When an intermediate of the gas-phase ligand exchange Ni(acac)2 + Al(CH3)3 → Ni(acac)(CH3) + Al(acac)(CH3)2 (triplet, with both the old and the new bonds; acac: acetylacetonate) is calculated with ωB97X-D3(BJ), the Al–O distance (bond formed in the reaction) is 1.88 angstrom and the Mayer bond order (MBO) of the Al–O bond created during the reaction is 0.50. When the association complex formed by TaH(CH3O)4 and AlH3 in the gas phase before they exchange ligands to yield TaH2(CH3O)3 and AlH2(CH3O) (2S+1 = 1) is calculated with ωB97X-D3(BJ), the Al–O distance (bond formed in the reaction) is 3.17 angstrom and the Mayer bond order (MBO) of the Al–O bond created during the reaction is 0.00.